First-principles data

* Ca2SiGeO6 [Fm-3m]: MS0 (remark: doubtful) hole eff. mass (directional harmonic avg.) 0.921 m0
* MnNb2O6 [C2/m]: PBEsol+U hole eff. mass (directional harmonic avg.) 1.101 m0, maximum atom-resolved spin moment 4.653 Bohr magnetons
* CuHg2AlSe2S2 [Fmm2]: hybrid DFT (HSE06) hole eff. mass (directional harmonic avg.) 0.291 m0, mixing energy relative to CuHg2AlS4 and CuHg2AlSe4 in the I-42m structure 7.347 meV per atom
* Mg3Nb2O8 [C2/m]: DFT (r2SCAN) (remark: doubtful) hole eff. mass (directional harmonic avg.) 3.032 m0
* La2C2N4IBr [Pm]: DFT-LDA (remark: doubtful) hole eff. mass (directional harmonic avg.) 0.736 m0
* CsRbPbBrI3 [Imm2]: optB88-vdW hole eff. mass (directional harmonic avg.) 0.327 m0, highest Gamma-point phonon wavenumber of the calculated cell 108.8 cm-1
* BaSbAsO6 [P312]: DFT (PBEsol) (remark: doubtful) hole eff. mass (directional harmonic avg.) 3.216 m0
* Ga5AlAs6 [C222]: DFT (r2SCAN) hole eff. mass (directional harmonic avg.) 0.146 m0
* LaInS2 [R-3m]: TM hole eff. mass (directional harmonic avg.) 0.381 m0
* ZnGeN2 [I-42d]: DFT (PBEsol) hole eff. mass (directional harmonic avg.) 0.400 m0, G_H 97.73 GPa, Hill-averaged Young's modulus 248.6 GPa, stiffness matrix element C11 259.7 GPa, stiffness matrix element C12 137.5 GPa
* AuAlS2 [R-3m]: DFT (PBEsol) hole eff. mass (directional harmonic avg.) 0.603 m0, G_H 30.72 GPa, Hill-averaged Young's modulus 82.40 GPa, stiffness matrix element C11 113.8 GPa, stiffness matrix element C12 38.75 GPa
* La2ZnO4 [I4/mmm]: vdW-DF2 hole eff. mass (directional harmonic avg.) 0.781 m0
* YSc2GaN4 [Pm]: MVS hole eff. mass (directional harmonic avg.) 0.622 m0
* CdZnGeSe4 [I-4]: DFT (r2SCAN) (remark: doubtful) hole eff. mass (directional harmonic avg.) 0.351 m0
* Bi3SbS4Te2 [Cm]: HSE06+D3(BJ) hole eff. mass (directional harmonic avg.) 0.330 m0, highest Gamma-point phonon wavenumber of the calculated cell 261.4 cm-1
* Cs3AuCl2 [I4/mmm]: DFT (r2SCAN) hole eff. mass (directional harmonic avg.) 0.788 m0
* AgPbBr3 [Pm]: PBEsol+D3(BJ) (remark: doubtful) hole eff. mass (directional harmonic avg.) 1.032 m0
* MgCd2ZnO4 [Amm2]: DFT (r2SCAN) hole eff. mass (directional harmonic avg.) 0.491 m0
* Li2RbPSe2S2 [Fmm2]: DFT (r2SCAN) hole eff. mass (directional harmonic avg.) 1.524 m0, highest Gamma-point phonon wavenumber of the calculated cell 541.2 cm-1, mixing energy relative to Li2RbPS4 and Li2RbPSe4 in the I-42m structure 4.216 meV per atom
* ScZn3InO6 [R3m]: SCAN+rVV10 hole eff. mass (directional harmonic avg.) 1.097 m0
* Ag2HgSnSe4 [I-42m]: hybrid DFT (HSE06) hole eff. mass (directional harmonic avg.) 0.150 m0
* Mg2CdZnO4 [Pmmm]: r²SCAN+rVV10 hole eff. mass (directional harmonic avg.) 0.794 m0, G_H 87.88 GPa, Hill-averaged Young's modulus 224.9 GPa, Voigt-Reuss-Hill Poisson ratio ν_VRH 0.280, longitudinal wave velocity of the polycrystalline aggregate 7.048 km/s
* B4P2AsSb [P-4m2]: DFT (PBEsol) hole eff. mass (directional harmonic avg.) 0.250 m0, G_H 126.6 GPa, Hill-averaged Young's modulus 293.2 GPa, stiffness matrix element C11 329.4 GPa, stiffness matrix element C12 25.11 GPa
* Mg2GaBiO6 [R3]: mBEEF (remark: doubtful: the cell isn't fully relaxed) hole eff. mass (directional harmonic avg.) 2.013 m0
* Rb2CaBrClI2 [Immm]: DFT (PBEsol) hole eff. mass (directional harmonic avg.) 1.271 m0, G_H 7.18 GPa, Hill-averaged Young's modulus 18.72 GPa, highest Gamma-point phonon wavenumber of the calculated cell 283.1 cm-1, Voigt-Reuss-Hill Poisson ratio ν_VRH 0.303, longitudinal wave velocity of the polycrystalline aggregate 2.683 km/s
* LaPO3 [R3m]: DFT (r2SCAN) hole eff. mass (directional harmonic avg.) 1.443 m0
* Mg4ZnS5 [I4/m]: r²SCAN+D3(BJ) (remark: doubtful) hole eff. mass (directional harmonic avg.) 0.734 m0
* Rb2LuScS4 [P-3m1]: optB86b-vdW hole eff. mass (directional harmonic avg.) 0.598 m0
* Sr2ZnO3 [Imm2]: PBEsol+U (remark: doubtful) hole eff. mass (directional harmonic avg.) 4.109 m0
* InGa2P2As [Cm]: DFT (PBEsol) hole eff. mass (directional harmonic avg.) 0.135 m0, G_H 41.70 GPa, Hill-averaged Young's modulus 105.1 GPa, Voigt-Reuss-Hill Poisson ratio ν_VRH 0.260, empirically estimated Vickers hardness 6.297 GPa
* PoAlGaTe4 [I-4]: DFT (r2SCAN) hole eff. mass (directional harmonic avg.) 1.022 m0
* BaMgTe2 [R-3m]: MGGAC hole eff. mass (directional harmonic avg.) 0.409 m0